Calculated properties

formula  space group  system  theory  remark  result  experiment
NaAg4I5  I4/mmm  -  r²SCAN+D3(BJ)-ATM  -  mean clamped-ion dielectric constant 5.665; directionally averaged long-wavelength refractive index 2.380; ne − no -0.020  -
Mg2Cd4S3Se3  No. 156  (0001) in-plane biaxial strain of +1%  r²SCAN+D3(BJ)-ATM  -  mean clamped-ion dielectric constant 5.182; directionally averaged long-wavelength refractive index 2.276  -
Mg5ZnS3Se3  No. 146  -  DFT-PBEsol  -  mean clamped-ion dielectric constant 4.774; directionally averaged long-wavelength refractive index 2.185; ne − no 0.037  -
Na4AlInI6  C2/m  -  DFT-r2SCAN  -  mean clamped-ion dielectric constant 4.581; directionally averaged long-wavelength refractive index 2.140  -
Mg3ZnSi2O8  No. 8  -  DFT-PBEsol  -  mean clamped-ion dielectric constant 3.575; directionally averaged long-wavelength refractive index 1.891  -
ZnMoO4  No. 14  -  r²SCAN+D3(BJ)  doubtful: the cell may not be fully relaxed  mean clamped-ion dielectric constant 2.313  -
InGa2AlAs2P2  No. 3  -  DFT-r2SCAN  -  mean clamped-ion dielectric constant 9.785; directionally averaged long-wavelength refractive index 3.128  -
LaPbO2Br  No. 107  -  DFT-PBEsol  -  mean clamped-ion dielectric constant 5.170; directionally averaged long-wavelength refractive index 2.274; ne − no -0.092  -
Ca2CdZn2Te5  No. 119  -  DFT-r2SCAN  -  mean clamped-ion dielectric constant 5.989; directionally averaged long-wavelength refractive index 2.447  -
6H-ZnS  -  -  AK13  -  mean clamped-ion dielectric constant 4.784; directionally averaged long-wavelength refractive index 2.187; ne − no 0.007  ZnS (sphalerite, F-43m): electronic permittivity = 5.2; ZnS (wurtzite, P63mc): size of the birefringence = 0.004 (single crystal, at 1400 nm); ZnS (zincblende, F-43m): refractive index = 2.3
K2C4N4IBr  No. 12  -  DFT-PBEsol  -  mean clamped-ion dielectric constant 2.511; directionally averaged long-wavelength refractive index 1.585  -
Bi2TeO6  Ccce  on the lattice of Bi2SeO6  DFT-PBEsol  doubtful  mean clamped-ion dielectric constant 6.305; directionally averaged long-wavelength refractive index 2.511  -
Li7TaO6  No. 146  uniaxially strained by +1.2% along [0001]  r²SCAN+D3(BJ)-ATM  -  mean clamped-ion dielectric constant 3.236; directionally averaged long-wavelength refractive index 1.799; ne − no 0.048  -
CsHgBiBr3Cl3  P1  -  SOGGA  -  mean clamped-ion dielectric constant 3.306; directionally averaged long-wavelength refractive index 1.818  -
KScTe2  No. 194  lattice parameters set to RbScTe2 values  DFT-PBEsol  doubtful  mean clamped-ion dielectric constant 8.456; directionally averaged long-wavelength refractive index 2.908  -
RbNaZn2P2  No. 99  -  r²SCAN+D4  doubtful  mean clamped-ion dielectric constant 7.485; directionally averaged long-wavelength refractive index 2.736  -
tetragonal SrZrO3  No. 140  -  r²SCAN+D3(BJ)-ATM  -  mean clamped-ion dielectric constant 4.246; directionally averaged long-wavelength refractive index 2.061; ne − no 0.026  -
zincblende BeO  -  -  DFT (LDA)  -  mean clamped-ion dielectric constant 3.100; directionally averaged long-wavelength refractive index 1.761; ne − no 0.000  BeO (alpha, P63mc): electronic permittivity = 3 (300 K, approximate); BeO (bromellite, P63mc): size of the birefringence = 0.015 (at 589 nm); BeO (phase not stated): refractive index = 1.73 (single crystal, median index)
K2NaLiTeSe  No. 24  -  DFT-r2SCAN  -  mean clamped-ion dielectric constant 3.794; directionally averaged long-wavelength refractive index 1.948  -
PbB2SeS3  C2  -  DFT-PBEsol  -  mean clamped-ion dielectric constant 8.578; directionally averaged long-wavelength refractive index 2.929  -
KAuSe2O8  No. 2  lattice parameters set to RbAuSe2O8 values  r²SCAN+D3(BJ)-ATM  -  mean clamped-ion dielectric constant 3.161; directionally averaged long-wavelength refractive index 1.778  -
MgHgF4  P4/mmm  -  AK13  -  mean clamped-ion dielectric constant 2.472; strong-absorption onset (α = 10 μm⁻¹) 4.986 eV; R at 589 nm 4.684 %; 589 nm refractive index 1.552; k (589 nm) 0.000; 193 nm refractive index 1.539  -
Cd2Zn4Se4STe  No. 1  lattice parameters set to Mg2Zn4Se4STe values  DFT-PBEsol  doubtful  mean clamped-ion dielectric constant 7.409; directionally averaged long-wavelength refractive index 2.722  -
BaHBrCl  No. 6  -  DFT-r2SCAN  -  mean clamped-ion dielectric constant 2.989; directionally averaged long-wavelength refractive index 1.729  -
MgCdZn2Te2S2  No. 3  -  DFT-r2SCAN  -  mean clamped-ion dielectric constant 6.105; directionally averaged long-wavelength refractive index 2.471  -
AgIO3  No. 160  -  AM05  -  mean clamped-ion dielectric constant 4.398; directionally averaged long-wavelength refractive index 2.097; ne − no -0.186  -
CaS3  No. 41  (001) in-plane biaxial strain of -1.5%  r²SCAN+D3(BJ)-ATM  doubtful  mean clamped-ion dielectric constant 5.720; directionally averaged long-wavelength refractive index 2.392  -
Au2SrSnCl6  No. 148  -  DFT-r2SCAN  -  mean clamped-ion dielectric constant 3.807; directionally averaged long-wavelength refractive index 1.951  -
AlB4N5  No. 119  -  DFT (LDA)  -  mean clamped-ion dielectric constant 4.713; directionally averaged long-wavelength refractive index 2.171; ne − no 0.002  -
AlP  No. 136  (100) in-plane biaxial strain of +3%  SG4  doubtful  mean clamped-ion dielectric constant 8.522; directionally averaged long-wavelength refractive index 2.919  unstrained AlP (F-43m): refractive index = 2.97 (at the band gap energy); unstrained AlP (cubic, F-43m): electronic permittivity = 7.4
CaGe4O9  C2  +1% biaxial strain in the (010) plane, other dimensions held  r²SCAN+D3(BJ)-ATM  -  mean clamped-ion dielectric constant 3.280; directionally averaged long-wavelength refractive index 1.811  -
Y6WO12  No. 148  (11-20) in-plane biaxial strain of +3%  SG4  -  mean clamped-ion dielectric constant 4.538; directionally averaged long-wavelength refractive index 2.130  -